DFT results

Cu2O(100) with 5.6 bridging OH per nm² (a model of copper's native oxide), reaction O-H* + Ru(tmm)(CO)3 → O-Ru(CO)3(tmm·H)* (Ru(tmm)(CO)3 = tricarbonyl(trimethylenemethane)ruthenium) at a full inhibitor layer of butanethiol (bound by BuSH + OH* → C4H9S* + H2O; 5.6 per nm²), less one molecule per cell,, 1.43 nm² cell, gas at 10 Pa / transition-state theory on r²SCAN+rVV10 (remark: not checked against measurements; from a constrained structure, not a true saddle; the final products' energy is unknown; with estimated vibrations) / log10 of the net rate per site in s⁻¹ at 150 °C, ignoring competing reactions -47.2 / log10 of the net rate per site in s⁻¹ at 250 °C, ignoring competing reactions -38.3 / log10 of the net rate per site in s⁻¹ at 350 °C, ignoring competing reactions -32.3
amorphous Ta2O5 with 4.7 OH/nm², tetrakis(ethylmethylamido)hafnium adsorbed, cell footprint 1.27 nm² / transition-state theory on r²SCAN+rVV10 (remark: not checked against measurements; crowded by its periodic images; one patch of a glass that a learned potential made; the slab has a lower form) / kB T² d ln k_des/dT for molecular desorption at 250 °C 1.96 eV / log10 of the pre-exponential for desorption of the adsorbed molecule without reaction, in s⁻¹, at 250 °C 22.3 / base-10 logarithm of the rate constant for desorption of the intact molecule in s⁻¹ at 150 °C -1.1 / base-10 logarithm of the rate constant for desorption of the intact molecule in s⁻¹ at 250 °C 3.4 / base-10 logarithm of the rate constant for desorption of the intact molecule in s⁻¹ at 350 °C 6.4 / base-10 logarithm of the rate constant for desorption of the intact molecule in s⁻¹ at 450 °C 8.6
substrate-free HfO2 film 6 cation layers thick, cut parallel to the (001) plane of the monoclinic P21/c crystal, each surface carrying 2 added HF per 26 Å² / HSE06 on r²SCAN+rVV10 geometries (remark: not checked against measurements; sensitive to the arrangement of H) / abs. face-to-face vacuum-level offset 0.60 eV / ionization potential change ΔI compared with the bare slab (bulk valence band top to vacuum level, both faces averaged) -0.08 eV
CNH* -> CN* + H* on γ-TiAl(110) with Al termination / rev-vdW-DF2 (remark: not checked against measurements) / reaction energy E_rxn, non-interacting separate adsorbates -0.38 eV
bare alpha-Al2O3 (0001), surface Al atom (bonded to 3 O, and to Cl of the adsorbate; 0.6 Å above the adsorbate-free surface's top heavy atom; one of 3 alike) beside reacted PCl3 (split into P (on O) and 3 × Cl (on Al)), adsorbed at a surface density of 0.73 × 10¹⁴ per cm² / r²SCAN+rVV10 (remark: other products may be lower) / minimum Al–O bond length 1.71 Å / d_max(Al–O) 1.94 Å / bond length between surface Al and adsorbate Cl 2.10 Å
amorphous In-Zn oxide (In:Zn = 2:1), 13 O atoms (those within 4 Å of the defect) at an O vacancy holding one H (charge -1; as H on metal; the missing O was bonded to 3 In; nearest metals In at 2.0 Å, In at 2.0 Å, In at 2.2 Å, In at 3.3 Å and In at 3.8 Å) / r2SCAN meta-GGA (remark: not checked against measurements; a learned potential made the glass; the structure isn't a minimum in HSE06; it may ionize in a larger cell; metals trap two of the electrons, and in HSE06 such forms are almost never as stable as charge +1; includes a lasting rearrangement of the glass; without the cell's charged background, about 0.2 eV higher per unit of positive charge) / average initial-state O 1s core-level binding energy shift relative to the same atoms in the defect-free structure 0.08 eV
adsorbate-free CoSi2(111) cut to expose an intact Si-Co-Si sandwich layer, N atom (in C6H16NSi; bonded to 2 C and Si, and to Si of the surface) of reacted SiH3(NiPr2) (split into C6H16NSi (on Co and Si) and H (on Co and Si)), adsorbed at a surface density of 0.91 × 10¹⁴ per cm² / PBEsol ΔSCF on r²SCAN+rVV10 geometries (remark: its lab check passed, but had no case like this; other products may be lower) / N 1s core-electron binding energy (CEBE) from EF on a scale anchored to one measured line 398.57 eV
the gas-phase reaction GaCl2(hmds) → GaCl2 + hmds, hmds: bis(trimethylsilyl)amido / PBE0-D3(BJ) (remark: not checked against measurements) / reaction enthalpy for bond cleavage at 298 K 370.7 kJ/mol / ΔS of reaction at T = 298 K and p = 1 bar 209 J/(mol K)
Ti_2/RuO2(110) (clean surface), putative ground state, reactive adsorption included / r²SCAN+rVV10 (remark: this method missed its lab check; it reacts with the surface, and a lower structure may well be missing; the slab's magnetism may be an artefact) / Eb = [n E_adatom/slab − E_cluster/slab − (n − 1) E_slab]/n 0.84 eV / excess energy per atom relative to the bulk metal -3.71 eV / binding energy per atom relative to free atoms (positive = bound) 8.58 eV
gaseous SiHClBr, name: bromochlorosilyl radical / ωB97X-D3(BJ) / vibrational wavenumber in the harmonic approximation (mode 1 out of 6, lowest first) 150 1/cm / vibrational wavenumber in the harmonic approximation (mode 2 out of 6, lowest first) 437 1/cm / vibrational wavenumber in the harmonic approximation (mode 3 out of 6, lowest first) 568 1/cm / vibrational wavenumber in the harmonic approximation (mode 4 out of 6, lowest first) 649 1/cm / vibrational wavenumber in the harmonic approximation (mode 5 out of 6, lowest first) 749 1/cm / vibrational wavenumber in the harmonic approximation (mode 6 out of 6, lowest first) 2217 1/cm
ZrO2/SiO2/(001) Si heterostructure, Si atom (bonded to 4 Si at 2.32 to 2.38 Å; 1.8 Å into the Si from the Si/SiO2 interface at the channel's lower face) in a stack / r²SCAN ΔSCF on HSE06 geometries (remark: atoms' shifts narrowly missed their lab check; one small model of the interface; the frozen core made Si's shifts 12% too large in test molecules) / ΔBE(Si 2p) vs. the mean in the Si interior -0.18 eV
rock-salt NbC (space group Fm-3m), grain-boundary-free, perfectly rough surfaces (p = 0), orientationally averaged / PBEsol + a Boltzmann size-effect model (remark: not checked against measurements; its bulk resistivity comes from a calculation that missed its lab check) / line resistivity at 295 K (5 nm CD, aspect ratio 1) 31.8 μΩ-cm / line resistivity at 295 K (10 nm CD, aspect ratio 1) 24.4 μΩ-cm / line resistivity at 295 K (20 nm CD, aspect ratio 1) 21.0 μΩ-cm / line resistivity at 295 K (50 nm CD, aspect ratio 1) 19.1 μΩ-cm